- c-Si, Rh substitutional, μi = μi(pure element) for every species: rev-vdW-DF2 with HSE06 band edges (remark: not checked against measurements) midgap formation energy 0.62 eV, most stable charge state with the Fermi level at midgap 1 e
- 3C-SiC, Co atom occupying a Si lattice site, μi = μi(pure element) for every species: r2SCAN with HSE06 band edges (remark: not checked against measurements) midgap formation energy 3.70 eV, most stable charge state with the Fermi level at midgap 1 e
- zinc-blende InSb, interstitial O atom, μi = μi(pure element) for every species: HSE06 hybrid DFT (remark: an unsure finite-size correction; a lower state may be missing; not checked against measurements) midgap formation energy -0.70 eV, most stable charge state with the Fermi level at midgap 0.00 e, defect formation energy at the valence band maximum (q = 0) -0.70 eV
- alpha-Ga2O3, H atom occupying an O lattice site, μi = μi(pure element) for every species: HSE06 hybrid DFT (remark: not checked against measurements) midgap formation energy 2.96 eV, most stable charge state with the Fermi level at midgap 1 e, defect formation energy at the valence band maximum (q = +1) 0.64 eV
- bixbyite In2O3 (Ia-3), B on In's site, on the 24d site with 6 O neighbours at a mean 2.19 Å, with the pure elements as reservoirs: HSE06 hybrid DFT (remark: not checked against measurements) midgap formation energy 0.12 eV, most stable charge state with the Fermi level at midgap 0.00 e, defect formation energy at the valence band maximum (q = +4) -3.15 eV, defect formation energy at the valence band maximum (q = +2) -2.19 eV, defect formation energy at the valence band maximum (q = 0) 0.12 eV
- wurtzite CdSe (P63mc), interstitial Na, with the pure elements as reservoirs: rev-vdW-DF2 with HSE06 band edges (remark: a lower state may be missing; not checked against measurements) midgap formation energy -1.32 eV, most stable charge state with the Fermi level at midgap 1 e
- zircon-type HfSiO4, Al atom occupying a Si lattice site, μi = μi(pure element) for every species: rev-vdW-DF2 with HSE06 band edges (remark: not checked against measurements) midgap formation energy 0.32 eV, most stable charge state with the Fermi level at midgap -1 e
- 2H-MoSe2, La atom occupying a Mo lattice site, μi = μi(pure element) for every species: rev-vdW-DF2 with HSE06 band edges (remark: not checked against measurements) midgap formation energy 1.01 eV, most stable charge state with the Fermi level at midgap -1 e
- CuAu-I Ga0.5Al0.5As, Cd atom occupying an Al lattice site, ordered alloy, elemental reference states for all atomic chemical potentials: r2SCAN with HSE06 band edges (remark: not checked against measurements) midgap formation energy 1.21 eV, most stable charge state with the Fermi level at midgap -1 e
- alpha-GeTe (R3m), Se on Te's site, with the pure elements as reservoirs: HSE06 hybrid DFT (remark: not checked against measurements) midgap formation energy -0.19 eV, most stable charge state with the Fermi level at midgap 0.00 e, defect formation energy at the valence band maximum (q = 0) -0.19 eV
- cubic BP, Ru atom occupying a B lattice site, μi = μi(pure element) for every species: rev-vdW-DF2 with HSE06 band edges (remark: not checked against measurements) midgap formation energy 3.08 eV, most stable charge state with the Fermi level at midgap 1 e
- α-Si3N4, Sb atom occupying a Si lattice site, 6c site, 4 nitrogen neighbours, average distance 1.74 Å, chemical potentials fixed at the pure-element values: r2SCAN with HSE06 band edges (remark: not checked against measurements) midgap formation energy 6.57 eV, most stable charge state with the Fermi level at midgap 1 e
- LiNbO3-type TaLiO3, W atom occupying a Li lattice site, μi = μi(pure element) for every species: r2SCAN with HSE06 band edges (remark: an unsure finite-size correction; not checked against measurements) midgap formation energy 0.02 eV, most stable charge state with the Fermi level at midgap 5 e
- diamond (C), Bi substitutional, μi = μi(pure element) for every species: r2SCAN with HSE06 band edges (remark: not converged with the cell's size; not checked against measurements) midgap formation energy 18.91 eV, most stable charge state with the Fermi level at midgap 1 e
- cubic Sc2O3 (Ia-3), La atom occupying a Sc lattice site, Wyckoff site 8a, coordination number 6 with O ligands, mean distance 2.12 Å, each chemical potential equal to the energy per atom of the pure element: rev-vdW-DF2 with HSE06 band edges (remark: not checked against measurements) midgap formation energy 1.67 eV, most stable charge state with the Fermi level at midgap 0.00 e
- cubic AlAs, interstitial O atom, μi = μi(pure element) for every species: r2SCAN with HSE06 band edges (remark: a lower state may be missing; not checked against measurements) midgap formation energy -1.58 eV, most stable charge state with the Fermi level at midgap 0.00 e
- ordered Hf0.5Zr0.5O2 (P2_1), Si atom occupying an O lattice site, ordered alloy, lattice site 2a, coordination shell Zr ×2, Hf ×1, O ×1 at avg. 2.21 Å, μi = μi(pure element): r2SCAN with HSE06 band edges (remark: an unsure finite-size correction; not checked against measurements) midgap formation energy 5.91 eV, most stable charge state with the Fermi level at midgap 6 e
- monoclinic ZrO2 (P2_1/c), interstitial H atom, μi = μi(pure element) for every species: rev-vdW-DF2 with HSE06 band edges (remark: a lower state may be missing; not checked against measurements) midgap formation energy 0.06 eV, most stable charge state with the Fermi level at midgap 1 e
- 2H-WS2, In atom occupying a W lattice site, μi = μi(pure element) for every species: r2SCAN+rVV10 with HSE06 band edges (remark: not checked against measurements) midgap formation energy 4.66 eV, most stable charge state with the Fermi level at midgap -1 e
- romarchite (SnO), interstitial Zn atom, μi = μi(pure element) for every species: rev-vdW-DF2 with HSE06 band edges (remark: an unsure finite-size correction; a lower state may be missing; not checked against measurements) midgap formation energy 2.63 eV, most stable charge state with the Fermi level at midgap 1 e
- BN (F-43m), interstitial Ta, with the pure elements as reservoirs: r2SCAN with HSE06 band edges (remark: a lower state may be missing; not converged with the cell's size; not checked against measurements) midgap formation energy 19.41 eV, most stable charge state with the Fermi level at midgap 1 e
- t-Te, interstitial Zn atom, μi = μi(pure element) for every species: rev-vdW-DF2 with HSE06 band edges (remark: an unsure finite-size correction; a lower state may be missing; not checked against measurements) midgap formation energy 0.54 eV, most stable charge state with the Fermi level at midgap 2 e
- B-Nb2O5 (C2/c), Mo atom occupying a Nb lattice site, μi = μi(pure element) for every species: r2SCAN with HSE06 band edges (remark: not checked against measurements) midgap formation energy 2.07 eV, most stable charge state with the Fermi level at midgap 1 e
- fluorite CaF2, La atom occupying a Ca lattice site, μi = μi(pure element) for every species: rev-vdW-DF2 with HSE06 band edges (remark: not checked against measurements) midgap formation energy -1.13 eV, most stable charge state with the Fermi level at midgap 1 e